{"formula": "ordered MoTe₁.₅Se₀.₅", "sg": "No. 156", "xc": "r2SCAN+rVV10", "formation enthalpy [eV atom⁻¹]": -0.4}
{"formula": "Na₂NpF₈", "sg": "No. 139", "xc": "r2SCAN", "formation enthalpy [eV atom⁻¹]": -3.1}
{"formula": "CsHgIn₂Br₈", "sg": "No. 148", "xc": "r2SCAN+rVV10", "magnitude of the Hg spin magnetic moment with spin-orbit coupling [μB]": 0.37}
{"formula": "Mg₄Pt₅Sn₆", "sg": "No. 160", "xc": "r2SCAN", "G [GPa]": 35.2, "Young's modulus [GPa]": 94.9, "Poisson ratio (ν)": 0.35, "density [g/cc]": 9.35, "inverse volume compressibility [GPa]": 103, "Ranganathan–Ostoja-Starzewski anisotropy index": 0.01}
{"formula": "MnPt₆In", "sg": "No. 123", "xc": "r2SCAN", "plasma energy [eV]": 5.26, "rms band velocity at the Fermi level [×10⁵ m/s]": 4.55, "ρ0 × λ [×10⁻¹⁶ Ω m²]": 9.00, "smallest intraband plasma frequency [eV]": 5.07, "largest intraband plasma frequency [eV]": 5.35, "product of bulk resistivity and mean free path (ρ0λ) along the optimal axis [×10⁻¹⁶ Ω m²]": 8.80}
{"formula": "Ca₃SeO₆", "sg": "No. 14", "xc": "r2SCAN", "splitting of the top two valence bands [eV]": 0.00}
{"formula": "LiCuNpO₄", "sg": "No. 74", "xc": "r2SCAN+U", "magnitude of the Np spin magnetic moment with spin-orbit coupling [μB]": 0.92, "total spin magnetic moment with spin-orbit coupling [μB per formula unit]": 0.95}
{"formula": "BaWTeO₅F₂", "sg": "No. 14", "xc": "r2SCAN", "average volume of barium atoms by Bader partitioning [Å3]": 24.2, "average volume of tungsten atoms by Bader partitioning [Å3]": 9.0, "average volume of tellurium atoms by Bader partitioning [Å3]": 17.1, "average volume of oxygen atoms by Bader partitioning [Å3]": 14.8, "average volume of fluorine atoms by Bader partitioning [Å3]": 14.2}